{"formula": "Y4Ta2Ga3C3", "sg": "C2/c, monoclinic", "xc": "r2SCAN", "Y 4d orbital occupancy per atom": 2.0, "Ta 5d orbital occupancy per atom": 3.7, "Ga 4s orbital occupancy per atom": 1.2, "centre of gravity of the occupied Ga 4s states with respect to the Fermi energy [eV]": -6.20, "Ga 4p orbital occupancy per atom": 2.3, "centre of gravity of the occupied Ga 4p states with respect to the Fermi energy [eV]": -2.28}
{"formula": "LiAc4AuO8", "sg": "Cmmm, orthorhombic", "xc": "r2SCAN", "O 2p orbital occupancy per atom": 4.8, "DOS-weighted average of E − E_VBM over occupied O 2p states [eV]": -1.45}
{"formula": "CsLiPu2S4", "sg": "Cmcm, orthorhombic", "xc": "r²SCAN+rVV10", "Cs 5p orbital occupancy per atom": 5.9, "DOS-weighted average of E − E_VBM over occupied Cs 5p states [eV]": -8.70, "Pu 6d orbital occupancy per atom": 2.0, "Pu 5f orbital occupancy per atom": 5.3, "DOS-weighted average of E − E_VBM over occupied Pu 5f states [eV]": -1.03, "S 3p orbital occupancy per atom": 4.7}
{"formula": "Zr2Mn3Si", "sg": "P6_3/mmc, hexagonal", "xc": "r2SCAN", "Zr 4d orbital occupancy per atom": 3.2, "centre of gravity of the occupied Zr 4d states with respect to the Fermi energy [eV]": -1.85, "Mn 3d orbital occupancy per atom": 5.7, "centre of gravity of the occupied Mn 3d states with respect to the Fermi energy [eV]": -2.50, "Si 3p orbital occupancy per atom": 3.4, "centre of gravity of the occupied Si 3p states with respect to the Fermi energy [eV]": -3.47}
{"formula": "La6C2NS3", "sg": "C2/m, monoclinic", "xc": "r2SCAN", "N 2p orbital occupancy per atom": 4.0, "centre of gravity of the occupied N 2p states with respect to the Fermi energy [eV]": -2.38, "S 3p orbital occupancy per atom": 4.6, "centre of gravity of the occupied S 3p states with respect to the Fermi energy [eV]": -3.92}
{"formula": "Cs3PuO4(OH)2·3H2O", "sg": "C2/c", "xc": "r²SCAN+U", "Cs 5p orbital occupancy per atom": 5.9, "DOS-weighted average of E − E_VBM over occupied Cs 5p states [eV]": -6.55, "Pu 6d orbital occupancy per atom": 1.7, "DOS-weighted average of E − E_VBM over occupied Pu 6d states [eV]": -3.00, "Pu 5f orbital occupancy per atom": 4.8, "DOS-weighted average of E − E_VBM over occupied Pu 5f states [eV]": -1.39}
{"formula": "FeCuSb", "sg": "P4/nmm", "xc": "r2SCAN", "Sb 5p orbital occupancy per atom": 3.8, "centre of gravity of the occupied Sb 5p states with respect to the Fermi energy [eV]": -3.89}
{"formula": "Ti2Sb", "sg": "P4/nmm", "xc": "r2SCAN", "Ti 3d orbital occupancy per atom": 3.0, "centre of gravity of the occupied Ti 3d states with respect to the Fermi energy [eV]": -1.50, "Sb 5s orbital occupancy per atom": 1.5, "centre of gravity of the occupied Sb 5s states with respect to the Fermi energy [eV]": -10.47, "Sb 5p orbital occupancy per atom": 3.9, "centre of gravity of the occupied Sb 5p states with respect to the Fermi energy [eV]": -3.82}